When a pair made of beryllium on the gallium site and a hydrogen interstitial in CuAu-type InGaAs2 (In and Ga in alternate (001) planes (the real alloy is mostly random), charge 0, atom: Be with 3 As at 2.22 to 2.25 Å, part of the defect) is calculated with HSE06 ΔSCF on r2SCAN geometries (remark: such values missed their lab check, which had only other elements; one k-point can split like atoms by about 0.3 eV), the Be 1s BE shift referenced to the beryllium-on-gallium defect with charge -1 is 0.64 eV.

When Ga migration by the vacancy mechanism in MoC (P-6m2) (on C's site, paired with a vacancy of C, rich limits set by the pure elements or spontaneous vacancies, ignoring other compounds) is calculated with PBEsol on r2SCAN geometries (remark: the same calculation in r2SCAN missed its lab check; diffusion in real samples may be far faster), the Q with thermal equilibrium vacancies (Mo-rich limit) is 3.58 eV and the Q with thermal equilibrium vacancies (C-rich limit) is 4.03 eV.

When a Cl atom (in Cl4Nb; bonded to Nb) of reacted NbCl5 (split into Cl4Nb (on Rh) and Cl (on Rh)) on clean Rh(111) (1.01 nm⁻² coverage) is calculated with r2SCAN ΔSCF on r2SCAN+rVV10 geometries (remark: not checked against measurements; other products may be lower), the ΔE_B(Cl 2p3/2) + Φ(adsorbate-free surface), relative to the average over 5 Cl bonded to Nb in gaseous NbCl5 is -2.68 eV, the initial-state part of the Cl 2p3/2 shift (relative to Cl bonded to Nb in gaseous NbCl5, a mean over 5 such atoms, after adding the adsorbate-free surface's work function) is -0.72 eV and the final-state (screening) part of the Cl 2p3/2 shift (relative to Cl bonded to Nb in gaseous NbCl5, a mean over 5 such atoms, after adding the adsorbate-free surface's work function) is -1.96 eV.

We ran r2SCAN on interstitial B at the coincidence interface of B20 CoSi(001) with Ta-terminated WC-type TaN(0001) (one solute atom per 1.54 nm², matched at 8:21 surface cells, rotated by 0°, TaN strained by -0.5% and -1.5%) (remark: not checked against measurements; an idealized interface, with no sites tried inside the TaN; r2SCAN probably overstates its magnetism; the host has moments that may be an artifact; the interface was relaxed in a higher electronic state; the conductor would break within itself first) and found that its bulk-to-free-surface segregation energy of an interstitial solute, bulk CoSi to CoSi fracture surface (negative ⇒ segregation favoured) is -2.06 eV.

When a Ta atom (bonded to 6 N at 1.78 to 2.54 Å; bonded to the added N; in the electrode's outer plane) at interstitial N (2.0 Å into the amorphous SiO2 from the electrode's outer plane) in a stack of sandwich of non-crystalline SiO2 between TaN(001) slabs (oxygen content raised by 4.0 atoms per nm²) is calculated with r2SCAN ΔSCF (remark: atoms' shifts narrowly missed their lab check; one small model of the interface; atoms move off their sites), the E_B^F(Ta 4f, solid) − E_B^V(Ta 4f, TaF5 gas) is -11.62 eV and the Ta 4f XPS chemical shift from the mean line of the electrode interior in the defect-free stack is 0.20 eV.

When the reaction of the OH⁻ anion with SiF3–OSi(OH)3 (model compound for SiO2) that cleaves the Si–O linkage in water (no additional explicit H2O molecules, 1 mol/L etchant, associative route) is calculated with r2SCAN-D4/SMD//B3LYP-D4 (remark: this method missed its lab check; with so few waters the separated reactants lie too high, so the etchant seems too reactive), the free energy of the pre-reaction complex with respect to the isolated reactants at 25 °C is -70.1 kJ mol⁻¹, the free energy of TS1 (Si–O formation with H transfer) relative to the isolated reactants at 25 °C is -64.5 kJ mol⁻¹, the ΔG of the adduct intermediate with respect to the separate reactants at 25 °C is -136.8 kJ mol⁻¹, the G(TS2) − G(separated reactants) for Si–O bond breaking with H transfer at 25 °C is -54.3 kJ mol⁻¹ and the relative free energy of the product complex (PC) at 25 °C, with the sum of the isolated reactants set to zero is -101.0 kJ mol⁻¹.

We ran optB86b-vdW on r2SCAN geometries on lanthanum on the ruthenium site in RuSi (Pm-3m) (rich limits from the elemental reference phases or the onset of spontaneous vacancy formation, neglecting secondary compound phases) (remark: not checked against measurements) and found that its solution energy of La under Ru-rich conditions, relative to bulk La is 4.83 eV and its solution energy of La under Si-rich conditions, relative to bulk La is 4.23 eV.

When ruthenium on the silicon site at the undissociated 60° dislocation in Si (Fd-3m) (Burgers vector 1/2⟨110⟩, line along ⟨110⟩, glide plane (111), core structure: glide set, with a 5/7 ring and its core atoms paired along the line, one defect per 15.4 Å of line) is calculated with dielectric-dependent r2SCAN hybrid on r2SCAN geometries (remark: the same calculation in r2SCAN missed its lab check), the binding energy to the dislocation in charge state 0 (positive = attractive) is 0.69 eV.

We ran r2SCAN on a Zn atom (bonded to 4 O; to 5 O without the defect; 3.63 Å from the defect) at an O vacancy holding two H (charge +2; as one H on metal and a hydroxyl; the missing O was bonded to 3 Ga; nearest metals Ga at 1.5 Å, Zn at 2.9 Å, Ga at 3.0 Å, Ga at 3.0 Å and Ga at 3.0 Å) in a-InGaZnO (In:Ga:Zn = 1:4:1) (remark: such values missed their lab check; a learned potential made the glass; includes a lasting rearrangement of the glass) and found that its ⁶⁷Zn quadrupolar coupling constant C_Q is -19.7 MHz and its quadrupole asymmetry parameter η is 0.56.

When an O atom (bonded to 1 In, 1 Ga and 1 Zn; 2.90 Å from the defect) at an O vacancy holding one H (charge -1; as H on metal; the missing O was bonded to 1 In and 2 Ga; nearest metals Ga at 1.9 Å, In at 2.0 Å, Ga at 2.5 Å, Zn at 2.7 Å and In at 3.1 Å) in a-InGaZnO (In:Ga:Zn = 1:2:1) is calculated with r2SCAN (remark: not checked against measurements; a learned potential made the glass; metals trap two of the electrons, and in HSE06 such forms are almost never as stable as charge +1; includes a lasting rearrangement of the glass; without the cell's charged background, about 0.2 eV higher per unit of positive charge; with the core hole its sign may differ), the initial-state O 1s core-level binding energy shift relative to the O average in the defect-free film is -0.48 eV and the initial-state oxygen 1s core-electron binding energy minus that of the same atom without the defect is -0.09 eV.

We ran transition-state theory with Eckart tunneling on ωB97M-V//ωB97X-D3(BJ) on the gas-phase abstraction Rh(EtCp)(cod) + CH3 → Rh(cyclo[C(CH2CH2)CHCHCHCH])(cod) + CH4 (cod: 1,5-cyclooctadiene) (remark: not checked against measurements) and found that its log10 k_HPL at 100 °C (k in cm³/molecule/s) is -20.3, its log10 k_HPL at 200 °C (k in cm³/molecule/s) is -19.1, its log10 k_HPL at 300 °C (k in cm³/molecule/s) is -18.2 and its log10 k_HPL at 400 °C (k in cm³/molecule/s) is -17.5.

We ran r2SCAN+rVV10 on a near-interface Ge dangling bond with three Ge back-bonds at GeO2/Ge(001) (1.5 Å into the Ge from interface 2, total charge 0, reaction: Ge• + HCl → Ge-Cl + H) (remark: one path at one site in one model; the released atom ends up bonded, not free; an end point may not be fully relaxed; not checked against measurements) and found that its final-state energy relative to the isolated neutral dangling bond and gas-phase HCl is 0.79 eV.